| Crystal | Theory | Remark | φBn [eV] | φBp [eV] |
|---|---|---|---|---|
| iridium(100)/single-layer zirconium diselenide contact | r²SCAN+rVV10 with HSE06 band edges | the sheet didn't stay whole; this method failed a lab check: a barrier's change between two contacts, against spectra | 0.752 | 0.29 |